Calculated properties

compound; space group; functional; lowest optical phonon at the zone centre (negative if imaginary) [cm⁻¹]
Al2Ir; #139; MACE-MPA-0 (machine-learned potential); 185.2
MgO6Si2Zn; #15; SevenNet-0 (machine-learned potential); 13.01